Calculations on Zr3N in #167 with DFT-PBEsol (remark: without LO-TO splitting) yield a top zone-centre optical mode of 517 cm-1.

Calculations on Ti4C in #141 with DFT (r2SCAN) yield a mass per unit volume of 4.715 g/cm^3, a mean nearest-neighbour (NN) spacing of 2.165 angstrom, a cell parameter a of 6.965 angstrom, a lattice parameter c of 5.910 angstrom and an average distance from the Ti site to its first coordination shell of 2.165 angstrom.

Calculations on ScCo2Pb in Fm-3m with DFT (r2SCAN) yield a net magnetization of 0.4 μB per atom.

Calculations on Cs6B2AsP3 in P1 with DFT (r2SCAN) yield a heat of formation of -0.6 eV per atom.

Calculations on Na2MgSiTe4 in I-42m with DFT (r2SCAN) yield a heat of formation of -0.8 eV per atom.

Calculations on RbLi2InBr4Cl2 in #2 with PET-MAD-S 1.6 (machine-learned potential) yield a Voigt–Reuss–Hill shear modulus of 8.51 GPa, a VRH Young's modulus of 21.64 GPa, a highest zone-center phonon frequency of the computed cell of 293.0 cm-1, a mixing enthalpy with respect to R-3 RbLi2InCl6 and R-3 RbLi2InBr6 of -1.463 meV/atom, a ν_H of 0.271 and a longitudinal sound velocity v_l (polycrystalline) of 2.887 km s⁻¹.

With DFT-PBEsol, we obtain for FeGaGe in #216 a volume of 15 Å^3/atom.

With DFT (r2SCAN), we obtain for sphalerite ZnTe (+1.5% shear strain between [110] and [001]) a strain energy of 0.673 meV/atom and a shear stress of 0.505 GPa.

With hybrid DFT (HSE06), we obtain for LaY2NC2 in P-3m1 (+1% biaxial strain in the (0001) plane) a volume of 17 Å^3/atom.

Calculations on BaCaSnSb2 in Cmc21 with DFT (r2SCAN) yield a mass per unit volume of 4.995 g/cm^3, a mean nearest-neighbour (NN) spacing of 3.104 angstrom, a cell parameter a of 4.427 angstrom, a length of lattice vector b of 19.03 angstrom, a lattice parameter c of 8.519 angstrom and an avg. NN distance at the Sn site (4 neighbors) of 3.196 angstrom.

Calculations on Sc2Se3 in P21/m with DFT (r2SCAN) yield an orientationally averaged effective hole mass (harmonic average) of 0.510 mₑ.

Calculations on AgHf2Ti in P4/mmm with MACE-MPA-0 (machine-learned potential) yield a lowest zone-centre optic mode frequency (negative when imaginary) of 79.37 cm-1.

With DFT-PBEsol, we obtain for CsLiCu2Br4 in #23 (remark: without LO-TO splitting) a top zone-centre optical mode of 312 cm-1.

With DFT-PBEsol, we obtain for BaMg2Cu2 in #139 a volume of 23 Å^3/atom.

With SG4, we obtain for K2CdGeS4 in #5 (on the lattice of K2CdSnS4) a calculated energy gap of 2.2 eV.

With DFT (LDA), we obtain for AuPdSn in #129 (on the lattice of AuInSn) (remark: doubtful: a control may not isolate what it is meant to, or may not be quite as described) a DOS within ~0.2 eV of E_F of 0.662 states/eV per atom.